First-principles data

According to r2SCAN+rVV10, the ligand transfer F* + SiHCl(CH3)2 → H* + SiFCl(CH3)2, which hands H to a top La atom (originally bonded to 9 F) on LaF3(0001) slab (1.33 nm² supercell) has a r(H–La) for the newly formed bond, product of 2.42 Å. According to rev-vdW-DF2, bulkward diffusion of F at RuSi(110) with the CsCl structure (Ru/Si termination) (F areal density 1.4 nm⁻², from the energetically preferred site in the top 2.15 Å to that 2.15–4.3 Å below the surface) (remark: not checked against measurements; the shallow and deep sites lie at nearly one depth; a host atom moved far off its site; metastable, as a structure with a displaced host atom lies lower) has an energy barrier for the entire pathway, neglecting zero-point vibrational energy of 0.04 eV. At the HSE06-D3(BJ)//r2SCAN+rVV10 with a ωB97M-V cluster correction level, the etch step (*Si)Si(OH)3 + H2O(g) + H2O(g) → *SiH + H2O(g) + Si(OH)4(g) (H2O breaking the last Si-Si back bond, with a second H2O as the proton's relay; once the site has reacted with 2 H2O) on Si(110), with one H on each top Si atom (1.25 nm² cell) (remark: not checked against measurements; may include the relief of strain in an etched pit) shows a net energy change from isolated reactants to isolated products of -2.47 eV, an energy of the adsorbed products relative to the separated reactants of -3.19 eV and an E(both gaseous products desorbed) − E(both adsorbed) of 0.72 eV. According to RPBE//rev-vdW-DF2, Si/Ti-terminated Ti5Si3(0001) with adsorbed SiF2I2 (remark: the same calculation in rev-vdW-DF2 missed its lab check; the program warned about an electronic state; an adsorbate has partly split) has an adsorption energy ΔE_ads (exothermic negative) of -1.25 eV and a formation energy ΔE_f with respect to gaseous HF, SiH4, HI and H2 of -4.62 eV. According to PBEsol on HSE06 geometries, Ga on Sn's site next to interstitial H in rutile SnO2 (P42/mnm) (charge +1, spin 1/2, about C1 symmetry, nucleus: Sn with 6 O at 2.06 to 2.08 Å, 4.67 Å from the atom with the most spin) has a site spin magnetisation (Voronoi-cell integration) of -0.001 electrons. According to DFT-PBEsol, adsorbed N* on the (111) facet of cobalt (Fm-3m, no. 225) (close-packed B step (triangular riser) of the non-reconstructed (332) vicinal face, 11.3 Å terrace width, N line density 1 per 7.3 Å of step) (remark: the same calculation in r2SCAN+rVV10 missed its lab check) has a step binding energy (most stable step site vs. most stable terrace site, positive if the step is favored) of 0.11 eV, a change in step formation energy per unit length when N moves from a terrace site to a step site of -15 meV/Å, a log10 of the step-to-terrace site occupancy ratio (most stable site of each, dilute Boltzmann estimate at 25 °C) of 1.9, a log10 of the step-to-terrace site occupancy ratio (most stable site of each, dilute Boltzmann estimate at 200 °C) of 1.2 and a log10 of the step-to-terrace site occupancy ratio (most stable site of each, dilute Boltzmann estimate at 400 °C) of 0.8. According to DFT-HSE06, C on O's site next to Ga on Al's site in α-Al2O3 (R-3c) (charge +3, spin 1/2, about C1 symmetry, nucleus: O with 3 Al at 1.84 to 1.96 Å and 1 Ga at 1.91 Å, 2.58 Å from the atom with the most spin) has a ¹⁷O isotropic hyperfine coupling constant of -17.2 MHz, an axial component of the ¹⁷O hyperfine tensor, (A∥ − A_iso)/2 of -8.77 MHz, a C_Q(¹⁷O) of 3.19 MHz, an EFG asymmetry parameter η of 0.41, a site spin magnetisation (Voronoi-cell integration) of 0.048 electrons and a s-orbital spin population in the atom's PAW sphere of 0.002 electrons. According to BEEF-vdW on rev-vdW-DF2 geometries, an ordered monolayer of the carboxylic acid C13H10O2 (R-COOH → RCOO* + ½ H2, R = biphenyl-4-yl) on unfunctionalized RuAl(110) (surface density 3.99 molecules per nm², 2 in each cell) (remark: this kind of calculation missed its lab check; r2SCAN+rVV10's magnetism here may be an artefact; such changes were mostly too negative) has an overlayer-induced change in work function ΔW of -1.23 eV.